In experiments on CoFe (CsCl type (B2), Pm-3m), the saturation moment per atom is 2.35 μB (atomically ordered).
Task: estimate the GGA-PBE result for the Co-Fe compound CoFe in R-3m.
Answer: net magnetic moment 1.95 μB/atom